Computed values

Calculations on VMoP2 [Pmm2] (superlattice with 1/1 periodicity) with GGA-PBEsol yield an energy of formation of -0.9 eV/atom.
Calculations on GaAl4N5 [I4/m] (+0.5% uniaxial deformation along [001]) with r²SCAN yield a lowest optical phonon at the zone centre (negative if imaginary) of 251.7 cm⁻¹, a mean lattice thermal conductivity at 300 K of 29.23 W/(m K), a lattice thermal conductivity across the c axis at 300 K of 29.77 W/(m K), a lattice thermal conductivity along the c axis at 300 K of 28.14 W/(m K) and a mean lattice thermal conductivity at 300 K with a single isotope of each element of 29.43 W/(m K).
Calculations on In3GaTe2Se2 [R3m] with rVV10 (remark: without LO-TO splitting) yield a top optical phonon of 223 cm-1.
With HISS, we obtain for Sc2InGa2N5 [C2/m] (on the lattice of Sc2InAl2N5) a calculated band gap of 3.8 eV.
Calculations on SrHSCl [P63mc] with PET-OMat-S (machine-learned potential) yield an energy of formation of -1.6 eV/atom.
With HSE, we obtain for GaAlB2AsP3 [Pm] a mean distance from P to its nearest neighbour of 2.005 Å and a mean distance from As to its nearest neighbour of 2.179 Å.
Calculations on V5Mg [Cmmm] (lattice fixed to that of V5Al) with r²SCAN (remark: without LO-TO splitting) yield a top optical phonon of 420 cm-1.
With r2SCAN+rVV10, we obtain for Lu3AgO6 [P-1] (remark: doubtful) a hole mass (harmonic mean over directions) of 1.476 m_e.
Calculations on RbNaCdO2 [C2/m] with GGA-PBEsol yield a mean electron mass of 0.27 m_e.
With HSE, we obtain for CuV2O6 [P-1] (uniaxial strain ∥ [001]: +1%, transverse dimensions constant) a mean distance to the nearest neighbour of 1.720 Å, a shortest distance from V to its first shell of neighbours of 1.629 Å and a longest distance from V to its first shell of neighbours of 1.983 Å.
Calculations on ZnHfO3 [R3c] (uniaxial strain ∥ [1-100]: +1.5%, transverse dimensions constant) with HSE yield a calculated smallest direct gap of 5.248 eV.
With GGA-PBEsol, we obtain for TiRh4Zn2Mg [P4/mmm] a density of states within about 0.2 eV of the Fermi level of 0.378 states/eV per atom, a shear modulus (Hill average) of 81.27 GPa, a Young's modulus (Hill average) of 212.6 GPa, an elastic constant C11 of 308.6 GPa, an elastic constant C12 of 107.9 GPa and an elastic constant C13 of 145.2 GPa.
Calculations on Fr2WOCl5 [I4mm] with PET-MAD-S 1.6 (machine-learned potential) yield a volume of 30 Å³/atom.
Calculations on Mg4Zn2GeO8 [I4/mmm] with HSE yield a calculated band gap of 4.2 eV.
Calculations on Ag2Al2SSe3 [C2] (+2.4% uniaxial strain along [100]) with r²SCAN yield a static permittivity of 8.
Calculations on BeHF [I212121] ((100) plane strained biaxially by -1%) with r²SCAN yield a lattice constant a of 4.058 Å, a lattice constant b of 4.465 Å, a lattice constant c of 6.731 Å, a density of 1.580 g/cm³, a mean distance to the nearest neighbour of 1.472 Å and a shortest distance from F to its first shell of neighbours of 1.546 Å.
Calculations on GaAlNP [Pmc21] with PET-OMAD-S (machine-learned potential) yield an elastic Debye temperature of 540.4 K.
Calculations on SnC [P42/mnm] (+1% uniaxial deformation along [001]) with r²SCAN yield a mean transverse strain of -0.242 %.
Calculations on Sc2Co2Al [Immm] with GGA-PBEsol yield a lattice constant a of 3.926 Å, a lattice constant b of 5.185 Å, a lattice constant c of 7.543 Å, a density of 5.078 g/cm³ and a mean distance to the nearest neighbour of 2.468 Å.
With GGA-PBEsol, we obtain for ZrTiAu8 [P4/m] a bulk modulus of 175 GPa.
With GGA-PBEsol, we obtain for InGeTe2 [R-3m] (-1.5% biaxial strain in the (0001) plane) a density of states within about 0.2 eV of the Fermi level of 0.395 states/eV per atom, a mean Fermi velocity of 7.546 10⁵ m/s, a Drude plasma energy (mean over directions) of 5.279 eV, a Drude plasma energy (in the basal plane) of 5.275 eV, a Drude plasma energy (along c) of 5.285 eV and a resistivity times mean free path, ρλ (mean over directions) of 15.66 10⁻¹⁶ Ω m².
Calculations on NbMoCu [P4/nmm] with PET-OMat-S (machine-learned potential) yield an energy of formation of 0.1 eV/atom.
Calculations on SnSi2 [Imma] ((001) plane strained biaxially by -0.75%) with rSCAN yield a density of states within about 0.2 eV of the Fermi level of 0.096 states/eV per atom.
Calculations on β-ZrNBr with r2SCAN+D3(BJ) (remark: without LO-TO splitting) yield a top optical phonon of 622 cm-1.